First-principles data

compound & system & method & remark & Bader charge of C (ground state) [e] & Bader charge of C (with the core hole, counting its charge) [e] & adsorbate's gain of Bader electrons with the core hole (which overstates the charge transfer) \\
\hline
a-HfO₂ (6.7 OH/nm²) & C atom (in C4H10O3P; bonded to 3 H and C) of reacted BuPO3H2 (split into C4H10O3P (on Hf) and H (on O)), coverage = 0.42/nm2 & r2SCAN on r2SCAN+rVV10 geometries & one small patch, and a learned potential made the glass; other products may be lower & -0.03 & -1.11 & 0.05 \\
α-cristobalite SiO₂(101) with 4.9 Q³ silanols/nm² & C atom (in C13H17O4Zr; bonded to 3 C and Zr) of the adsorbed product of the step O-Zr(MeCp)2(OMe)* + O3 → O-Zr(MeCp)(OMe)(MeCpO3)* (earlier: Zr(MeCp)2Me(OMe) binds at O-H and loses Me as CH4), coverage = 0.61/nm2 & r2SCAN on r2SCAN+rVV10 geometries & the product may have lower forms & -0.12 & -1.25 & 0.10 \\